DFT results

[SevenNet-0+D3(BJ) (machine-learned potential)] Ga4TeSe3 [Pmn21], neutral Te vacancy, 32-atom cell, from the pure elements: formation energy = 1.86 eV
[EAM (force field)] Ti2Ni5Pd [No. 139]: bulk modulus = 125 GPa
[BEEF-vdW] Y2Rh3Au [No. 166]: density of states within about 0.4 eV of the Fermi level = 0.799 states/eV per atom
[vdW-DF-cx] 1T-TiS2, Co_Ti, 1 in 9 (remark: doubtful: it includes the strain energy of another functional's geometry): substitution energy = 3.63 eV
[DFT-PBEsol] inverse Heusler Fe2CoGe: theoretical band gap = 0.00 eV
[DFT-r2SCAN] Bi3SbSe3 [No. 11], Mg_Bi (next to 1 Sb and 5 Se), 1 in 12 (remark: doubtful: the cells may differ in a second way, such as a distortion that only some of them made, so their differences needn't come from the stated change): theoretical widest gap near the Fermi level = 0.723 eV, theoretical gap between filled and empty levels = 0.000 eV
[DFT-PBEsol] Ti3Pt2NiSi3 [No. 156], (11-20) surface plane, 8.1 Å film: ionization potential = 3.88 eV
[optB88-vdW] Ba2AgIn3Sn4 [No. 21], Al_Sn (site 1 of 3), 1 in 12 (remark: doubtful: it includes the strain energy of another functional's geometry): substitution energy = -0.08 eV
[DFT-PBEsol] AgNi2IO6 [No. 146] (remark: doubtful: the moment doesn't fit the electron count, so bands are partly filled on this k-mesh): largest spin moment on one atom = 1.230 μB
[DFT-PBEsol] 312 MAX phase Hf3C2Sn, Va_C^0, 36-atom cell, from the pure elements: formation energy = 3.00 eV
[r2SCAN+rVV10] SiC2N4 [No. 224], Ni_C, 1 in 16: theoretical widest gap near the Fermi level = 3.329 eV, theoretical gap between filled and empty levels = 1.365 eV
[PET-OMat-S (machine-learned potential)] V3Cr2Ru [No. 123] (remark: without LO-TO splitting): highest zone-center phonon = 343 cm-1
[DFT-PBEsol] Sb3AsS6, neutral As vacancy in a sheet, 40-atom cell: height between the outermost atoms = 5.270 Å, mean outward shift of the defect site's first shell of neighbours = 0.410 Å, largest shift of a host atom = 0.642 Å
[DFT-PBEsol] CsRbS2 [Imm2]: formation energy = -0.97 eV/atom
[DFT-HSE06] Ti2MnTe6 [No. 12], freestanding sheet, 2 layers: magnetic moment = 0.38 μB/atom
[rev-vdW-DF2] Co3Ni5 [No. 10] (remark: doubtful: it includes the strain energy of another functional's geometry): formation energy = 0.00 eV/atom